Simulation summary

MACE-MPA-0 (machine-learned potential) predicts that AlB4N4P (space group R3m) (-0.75% biaxial strain in the (0001) plane) has a volume of 7.9 Å³/atom. DFT (PBE) predicts that LiCNS (space group P63mc, no. 186) has an elastic Debye temperature θD of 246.2 K.